Simulation summary

formula & case & method & remark & result \\
\hline
wurtzite Al$_{0.67}$Sc$_{0.33}$N containing 8.33 at.% gallium relative to total cations & stress-free, one quasi-random Al28Sc16Ga4N48 cell & r2SCAN+rVV10 & - & crystal volume per cation-sublattice site 23.19 Å3; axial ratio c/a 1.537; internal parameter u averaged over the cell 0.3938 \\
polar orthorhombic (Pca2_1) HfO$_{2}$, Y on 12.5% of cation sites, Ti on 6.25% of cation sites, compensating O vacancies on 3.12% of O sites & stress-free, one quasi-random Hf26Y4Ti2O62 cell & r2SCAN+rVV10 & the polar phase is strongly distorted & crystal volume per cation-sublattice site 33.48 Å3; average anion off-centering along the polar direction, relative to the fluorite sites 0.213 Å \\
(Si, Ce)-codoped t-ZrO$_{2}$ (P42/nmc) with dopants on 6.25% and 6.25% of cation sites, respectively & stress-free, one quasi-random Zr28Si2Ce2O64 cell & r2SCAN+rVV10 & the tetragonal cell is distorted, and is tetragonal only on average & crystal volume per cation-sublattice site 33.95 Å3 \\
ZrO$_{2}$ + 6.25 at.% Sb (cation basis), orthorhombic Pbca, antipolar, with 1.56% of O sites empty to balance the dopant charge & stress-free, one quasi-random Zr30Sb2O63 cell & r2SCAN+rVV10 & - & crystal volume per cation-sublattice site 33.98 Å3 \\
polar Pca2₁ Hf$_{0.5}$Zr$_{0.5}$O$_{2}$ containing Y on 6.25% of cation sites together with compensating O-site vacancies on 1.56% of O sites & (001) film at +1% biaxial strain, one quasi-random Hf15Zr15Y2O63 cell, uniform polarization reversal with the polar and spacer layers swapping roles & r2SCAN+rVV10 & - & V‡ per cation site 34.60 Å3; theoretical E$_{g}$ (at the transition state) 3.8 eV \\
yttrium–cerium co-doped tetragonal HfO$_{2}$ (P42/nmc), on 6.25% and 3.12% of cation sites respectively, with 1.56% of O sites vacant as compensation & stress-free, one quasi-random Hf29Y2CeO63 cell & r2SCAN+rVV10 & - & crystal volume per cation-sublattice site 33.46 Å3 \\
rock salt Al0.67Sc0.33N with Mg on 12.5% of the cation sites and compensating vacancies on 4.17% of the N sites & stress-free, one quasi-random Al26Sc16Mg6N46 cell & r2SCAN+rVV10 & - & crystal volume per cation-sublattice site 19.37 Å3 \\
Hf-doped wurtzite AlN with Hf on 6.25% of cation sites and charge-compensating vacancies on 2.08% of cation sites & stress-free, one quasi-random Al44Hf3N48 cell, lowest unconstrained path found for polarization reversal in 48 formula units & r2SCAN+rVV10 & - & V‡ per cation site 21.68 Å3; c/a at the transition state 1.605; theoretical E$_{g}$ (at the transition state) 3.1 eV \\
HfO$_{2}$ + 3.12 at.% Sr (cation basis), orthorhombic Pbca, antipolar, with 1.56% of O sites empty to balance the dopant charge & clamped to the polar phase's (001) plane at -3% biaxial strain, in its own lowest orientation, one quasi-random Hf31SrO63 cell & r2SCAN+rVV10 & - & crystal volume per cation-sublattice site 32.73 Å3; half the trace of the in-plane stress tensor (tensile positive) -4.2 GPa \\
B4-type AlN with 25% of its cation sites occupied by Y, columnar dopant ordering along the c axis & stress-free, Al36Y12N48 cell, uniform polarization reversal through the layered hexagonal structure & r2SCAN+rVV10 & - & V‡ per cation site 23.22 Å3; c/a at the transition state 1.322; theoretical E$_{g}$ (at the transition state) 1.8 eV \\
ZB Al$_{0.75}$Sc$_{0.25}$N containing 8.33% boron (cation basis) & stress-free, one quasi-random Al32Sc12B4N48 cell & r2SCAN+rVV10 & - & crystal volume per cation-sublattice site 22.01 Å3 \\
polar Pca2₁ Hf$_{0.5}$Zr$_{0.5}$O$_{2}$ containing Sc on 6.25% of cation sites together with compensating O-site vacancies on 1.56% of O sites & (001) film at -3% biaxial strain, one quasi-random Hf15Zr15Sc2O63 cell, uniform polarization reversal through the tetragonal structure & r2SCAN+rVV10 & - & V‡ per cation site 32.09 Å3; theoretical E$_{g}$ (at the transition state) 4.3 eV \\